At the DFT-PBEsol level, Fe₂Co₃In [C2/m, #12] shows an avg. NN distance at the In site (14 neighbors) of 2.702 Å.